DFT results

compound	case	functional	remark	result
Si–N scission by HF2⁻(aq) at Si(NH2)2-NH in cyclo-Si(NH2)2NH(SiH2NH)3 (Si3N4 cluster model)	plus 3 explicit H2O, etchant conc. 1 M, proceeding associatively	PBE0-D3(BJ)/SMD//B3LYP-D4	this method missed its lab check	relative Gibbs energy of the pre-reactive complex (25 °C, separated reactants as zero) 13.2 kJ/mol; relative Gibbs energy of TS1 (Si-F formation, 25 °C, separated reactants taken as zero) 42.8 kJ/mol; Gibbs free energy of the first intermediate (adduct) relative to the separated reactants at 25 °C -16.3 kJ/mol; Gibbs free energy of TS2 (2 H transfers) relative to the separated reactants at 25 °C 39.1 kJ/mol; free energy of intermediate 2 (an adduct) with respect to the isolated reactants at 25 °C 23.5 kJ/mol; TS3 free energy vs. free reactants (Si-N bond rupture, 25 °C) 31.4 kJ/mol
oxidation of the Ge–Ge bond in the Ge model cluster GeH(GeH3)2-GeH3 by aqueous H2SO5	microsolvated by 3 additional waters, 1 M etchant with its components preassociated, oxidation in a single step	ωB97M-V/SMD//B3LYP-D4	this method missed its lab check	relative Gibbs energy of the pre-reactive complex (25 °C, separated reactants as zero) 27.0 kJ/mol; Gibbs free energy change from the separated reactants to the product complex at 25 °C -351.6 kJ/mol
Si–Si bond scission by HF2⁻ in water for the silicon model cluster Si(SiH3)F2–SiH3	plus 4 explicit H2O, etchant conc. 1 M, proceeding associatively	r2SCAN-D4/SMD//B3LYP-D4	this method missed its lab check	relative Gibbs energy of the pre-reactive complex (25 °C, separated reactants as zero) 19.6 kJ/mol; Gibbs free energy of the first intermediate (adduct) relative to the separated reactants at 25 °C -2.0 kJ/mol; ΔG_TS2 (Si-F bond forming + H transfer, T = 25 °C, relative to the free reactants) 21.7 kJ/mol; free energy of intermediate 2 (an adduct) with respect to the isolated reactants at 25 °C 7.5 kJ/mol; ΔG(TS3) vs. separated reactants, Si–Si bond breaking, T = 25 °C 43.0 kJ/mol; Gibbs free energy of intermediate 3 (bond cleaved, new group on the central atom) relative to the separated reactants at 25 °C 20.0 kJ/mol
the aqueous cleavage of the Si-N bond of Si(NHSiH3)3-NH2 (a cluster model of silicon nitride) by NH3	3 further explicit waters, etchant at 1 mol/L, associative path	LC-ωPBE-D3(BJ)/SMD//B3LYP-D4	this method missed its lab check	relative Gibbs energy of the pre-reactive complex (25 °C, separated reactants as zero) 21.1 kJ/mol; G_rel of the Si–O bond-forming, H-transfer transition state TS1 (25 °C, zero at separated reactants) 65.9 kJ/mol; Gibbs free energy of the first intermediate (adduct) relative to the separated reactants at 25 °C 65.8 kJ/mol; free energy of the hydrogen-transfer transition state TS2 with respect to the isolated reactants at 25 °C 68.4 kJ/mol; free energy of intermediate 2 (an adduct) with respect to the isolated reactants at 25 °C 12.2 kJ/mol; free-energy change at 25 °C on going from the isolated reactants to the third transition state (formation of the Si-N bond) 67.4 kJ/mol
acid hydrolysis of the Si–O bond in SiF3-OHf(OH)3 (hafnium silicate cluster model) with H3O⁺ in aqueous solution	plus 3 explicit H2O, etchant conc. 1 M, proceeding associatively	LC-ωPBE-D3(BJ)/SMD//B3LYP-D4	this method missed its lab check; includes the metal's uptake of water; the metal may hold too few waters; forms with a further bridge, which can be much lower, were left out	relative Gibbs energy of the pre-reactive complex (25 °C, separated reactants as zero) -48.2 kJ/mol; G_rel of the Si–O bond-forming, H-transfer transition state TS1 (25 °C, zero at separated reactants) -34.5 kJ/mol; Gibbs free energy of the first intermediate (adduct) relative to the separated reactants at 25 °C -45.7 kJ/mol; Gibbs free energy of TS2 (2 H transfers) relative to the separated reactants at 25 °C -7.2 kJ/mol; free energy of intermediate 2 (an adduct) with respect to the isolated reactants at 25 °C -31.1 kJ/mol; TS3 free energy vs. free reactants (Si-O bond rupture, 25 °C) -9.5 kJ/mol
H2O2/F⁻ oxidation of the Ge-H bond in the SiGe cluster model GeH2(SiH3)-H, in water	microsolvated by 3 additional waters, 1 M etchant with its components preassociated, oxidation in a single step	ωB97M-V/C-PCM//B3LYP-D4	this method missed its lab check	relative Gibbs energy of the pre-reactive complex (25 °C, separated reactants as zero) 36.7 kJ/mol; Gibbs free energy change from the separated reactants to the product complex at 25 °C -329.7 kJ/mol
reaction of H2PO4⁻ with the SiGe oxide model cluster Si(OH)3-OGe(OH)3 in water that breaks the Si–O bond	plus 3 explicit H2O, etchant conc. 1 M, proceeding associatively	ωB97M-V/C-PCM//B3LYP-D4	this method missed its lab check	relative Gibbs energy of the pre-reactive complex (25 °C, separated reactants as zero) -17.8 kJ/mol; relative Gibbs energy of TS1 (Si-O formation, 25 °C, separated reactants taken as zero) 15.3 kJ/mol; Gibbs free energy change for forming the intermediate adduct from the separated reactants at 25 °C 3.9 kJ/mol; ΔG(separated reactants → TS2) for Si–O bond cleavage with 2 transfers of H at 25 °C 46.5 kJ/mol; Gibbs free energy change from the separated reactants to the product complex at 25 °C -4.4 kJ/mol
the aqueous cleavage of the Si-O bond of Si(CH=CH2)(CH3)2-OSiH3 (a cluster model of a silylated oxide or low-k film) by F⁻	3 further explicit waters, etchant at 1 mol/L, associative path	LC-ωPBE-D3(BJ)/SMD//B3LYP-D4	this method missed its lab check	relative Gibbs energy of the pre-reactive complex (25 °C, separated reactants as zero) 36.9 kJ/mol; relative Gibbs energy of TS1 (Si-F formation, 25 °C, separated reactants taken as zero) 93.2 kJ/mol; Gibbs free energy change for forming the intermediate adduct from the separated reactants at 25 °C 80.2 kJ/mol; Gibbs free energy of TS2 (Si–O bond cleavage) relative to the separated reactants at 25 °C 84.1 kJ/mol; Gibbs free energy change from the separated reactants to the product complex at 25 °C 63.7 kJ/mol
cleavage of the Si–O bond in Si(CH3)(OH)2-OSiH3, a molecular model of low-k organosilicate glass, by the OH⁻ ion in water	plus 6 explicit H2O, etchant conc. 1 M, proceeding associatively	ωB97M-V/SMD//B3LYP-D4	this method missed its lab check	relative Gibbs energy of the pre-reactive complex (25 °C, separated reactants as zero) -17.4 kJ/mol; relative Gibbs energy of TS1 (Si-O formation, 25 °C, separated reactants taken as zero) 43.6 kJ/mol; Gibbs free energy change for forming the intermediate adduct from the separated reactants at 25 °C 22.9 kJ/mol; Gibbs free energy of TS2 (Si–O bond cleavage) relative to the separated reactants at 25 °C 35.2 kJ/mol; Gibbs free energy change from the separated reactants to the product complex at 25 °C -13.4 kJ/mol
Ti-N bond breaking by aqueous HCl etchant on surface-oxidized Ti nitride (surface cluster model TiF3-NH2)	3 additional explicit water molecules, 1 M preassociated etchant, incoming ligand binds to the metal first	LC-ωPBE-D3(BJ)/SMD//B3LYP-D4	this method missed its lab check; includes the metal's uptake of water; the metal may hold too few waters	relative Gibbs energy of the pre-reactive complex (25 °C, separated reactants as zero) -107.5 kJ/mol; G_rel of the Ti–Cl bond-forming, H-transfer transition state TS1 (25 °C, zero at separated reactants) -56.0 kJ/mol; Gibbs free energy of the intermediate (bond intact, new non-water ligand on the metal) relative to the separated reactants at 25 °C -107.2 kJ/mol; Gibbs free energy of TS2 (Ti–N bond cleavage) relative to the separated reactants at 25 °C -42.1 kJ/mol; Gibbs free energy change from the separated reactants to the product complex at 25 °C -127.1 kJ/mol
the aqueous cleavage of the Zr-O bond of ZrF3-OSi(OH)3 (a cluster model of a silicate of Zr) by HF2⁻	3 further explicit waters, etchant at 1 mol/L, a path on which the metal first binds the new group	r2SCAN-D4/SMD//B3LYP-D4	this method missed its lab check; includes the metal's uptake of water; the metal may hold too few waters; forms with a further bridge, which can be much lower, were left out	relative Gibbs energy of the pre-reactive complex (25 °C, separated reactants as zero) -91.2 kJ/mol; G_rel of the Zr–F bond-forming, H-transfer transition state TS1 (25 °C, zero at separated reactants) -60.3 kJ/mol; ΔG for forming the first intermediate, with the bond unbroken and a new non-water ligand on the metal, from the separate reactants at 25 °C -107.1 kJ/mol; ΔG_TS2 (Zr-F bond forming + H transfer, T = 25 °C, relative to the free reactants) -69.3 kJ/mol; ΔG of the second intermediate vs. separated reactants (bond intact, new ligand other than H2O on the metal, 25 °C) -116.2 kJ/mol; ΔG(separated reactants → Int3, 25 °C) with the bond unbroken and a new metal-bound group other than H₂O -124.5 kJ/mol
reaction of aqueous HF plus H3O⁺ that breaks the Ta–N bond in a TaO(OH)2-NHTaO(OH)2 cluster representing the oxidized surface of tantalum nitride	3 additional explicit water molecules, 1 M preassociated etchant, incoming ligand binds to the metal first	ωB97M-V/SMD//B3LYP-D4	this method missed its lab check; includes the metal's uptake of water; the metal may hold too few waters; forms with a further bridge, which can be much lower, were left out	relative Gibbs energy of the pre-reactive complex (25 °C, separated reactants as zero) -141.0 kJ/mol; Gibbs free energy change from the separated reactants to the product complex at 25 °C -253.4 kJ/mol
the aqueous cleavage of the Si-N bond of SiF3-NHSi(CH3)3 (a cluster model of SiCN) by F⁻	3 further explicit waters, etchant at 1 mol/L, associative path	LC-ωPBE-D3(BJ)/SMD//B3LYP-D4	this method missed its lab check	relative Gibbs energy of the pre-reactive complex (25 °C, separated reactants as zero) 27.7 kJ/mol; relative Gibbs energy of TS1 (Si-F formation, 25 °C, separated reactants taken as zero) 27.8 kJ/mol; Gibbs free energy of the first intermediate (adduct) relative to the separated reactants at 25 °C -10.5 kJ/mol; ΔG of TS2 vs. separated reactants (Si–O formation, 25 °C) 31.0 kJ/mol; free energy of intermediate 2 (an adduct) with respect to the isolated reactants at 25 °C 28.2 kJ/mol; ΔG(separated reactants → TS3) at 25 °C with 2 H transfers in TS3 31.6 kJ/mol
H2F3⁻-mediated Si–N bond breaking in the Si(NHSiH3)2(NH2)-NH2 cluster model of silicon nitride in water	plus 3 explicit H2O, etchant conc. 1 M, proceeding associatively	LC-ωPBE-D3(BJ)/SMD//B3LYP-D4	this method missed its lab check	relative Gibbs energy of the pre-reactive complex (25 °C, separated reactants as zero) -2.4 kJ/mol; relative Gibbs energy of TS1 (Si-F formation, 25 °C, separated reactants taken as zero) 13.5 kJ/mol; Gibbs free energy change for forming the intermediate adduct from the separated reactants at 25 °C -41.2 kJ/mol; Gibbs free energy of TS2 (Si–N bond cleavage) relative to the separated reactants at 25 °C -13.9 kJ/mol; Gibbs free energy change from the separated reactants to the product complex at 25 °C -83.9 kJ/mol
rupture of the Si–Br bond of the post-halogen-etch silicon model cluster Si(SiH3)3–Br by HF(aq)	plus 4 explicit H2O, etchant conc. 1 M, proceeding associatively	ωB97M-V/SMD//B3LYP-D4	this method missed its lab check	relative Gibbs energy of the pre-reactive complex (25 °C, separated reactants as zero) 29.7 kJ/mol; Gibbs free energy change for forming the intermediate adduct from the separated reactants at 25 °C -7.0 kJ/mol; Gibbs free energy change from the separated reactants to the product complex at 25 °C -24.4 kJ/mol
aqueous Ta-O scission with F⁻ as the etching species (TaO(OH)2-OTaO(OH)2 cluster for Ta2O5)	3 added explicit waters, c(etchant) = 1 mol/L, via initial addition of the new group to the metal	ωB97M-V/SMD//B3LYP-D4	this method missed its lab check; includes the metal's uptake of water; the metal may hold too few waters; forms with a further bridge, which can be much lower, were left out	relative Gibbs energy of the pre-reactive complex (25 °C, separated reactants as zero) -63.7 kJ/mol; relative Gibbs energy of TS1 (Ta-F formation, 25 °C, separated reactants taken as zero) -54.4 kJ/mol; Gibbs free energy of the intermediate (bond intact, new non-water ligand on the metal) relative to the separated reactants at 25 °C -117.1 kJ/mol; Gibbs free energy of TS2 (Ta–O bond cleavage) relative to the separated reactants at 25 °C -55.3 kJ/mol